## Ti(N(CH3)2)2Cl2 adsorbed on Al-terminated γ-TiAl(110) precovered with 3.7 N(CH3)2 per nm², 1.37 nm² cell
rev-vdW-DF2 results
remark: a rough estimate, and no saddle
E_pen through the adlayer (relative to the gas phase): 0.74 eV